Simulation summary

- AgFeCl₅ [P1̄], element: Fe: r²SCAN+rVV10 range of ⁵⁷Fe Mössbauer isomer shifts across sites 0.00 mm/s, ⁵⁷Fe Mössbauer quadrupole splitting ΔEQ 0.59 mm/s
- Ba₂FeSbO₆ [Cmmm], element: Fe: DFT-r2SCAN range of ⁵⁷Fe Mössbauer isomer shifts across sites 0.00 mm/s, ⁵⁷Fe Mössbauer quadrupole splitting ΔEQ 1.18 mm/s
- AgFeCl₆ [P2/m], element: Fe: r²SCAN+rVV10 range of ⁵⁷Fe Mössbauer isomer shifts across sites 0.00 mm/s, ⁵⁷Fe Mössbauer quadrupole splitting ΔEQ 0.02 mm/s
- Li₄Fe₃VO₈ [R3̄m], element: Fe: DFT-r2SCAN range of ⁵⁷Fe Mössbauer isomer shifts across sites 0.01 mm/s, ⁵⁷Fe Mössbauer quadrupole splitting ΔEQ 0.31 mm/s
- LiFe(CN2)2 [Pnnm], element: Fe: DFT-r2SCAN range of ⁵⁷Fe Mössbauer isomer shifts across sites 0.00 mm/s, ⁵⁷Fe Mössbauer quadrupole splitting ΔEQ 0.44 mm/s
- Na₃Li₅Fe₄O₁₂ [C2], element: Fe: DFT-r2SCAN range of ⁵⁷Fe Mössbauer isomer shifts across sites 0.63 mm/s, ⁵⁷Fe Mössbauer quadrupole splitting ΔEQ 0.57 mm/s